| formula | symmetry | functional | result |
|---|---|---|---|
| Sr$_4$Cd$_2$As$_2$Se$_3$ | P$\bar{3}$m1 | r2SCAN+rVV10, harmonic | lowest Γ-point optical phonon frequency (r2SCAN, negative if imaginary) 40 cm^-1; highest zone-centre mode frequency from r²SCAN, neglecting LO–TO splitting 196 cm^-1; lowest phonon frequency at cell-doubling wave vectors from r2SCAN (negative values denote imaginary modes) 23 cm^-1; most negative vibrational frequency with the r2SCAN meta-GGA (0 if all frequencies are real) 0 cm^-1; max. phonon freq. (r2SCAN) 208 cm^-1; mode-averaged phonon frequency ω$_{avg}$ from the r2SCAN meta-GGA 120 cm^-1 |
| Ta2VO3(AsO4)3 | P-1 | r2SCAN+D4 | computed band gap E$_g$ 2.24 eV |
| Li$_5$Cu$_3$Te$_4$ | P$\bar{4}$3m | r2SCAN+rVV10 | atomic volume 19.1 Å3/atom |
| TiIrGe | Pnma | r²SCAN | shear modulus G 82 GPa; modulus of elasticity 216 GPa |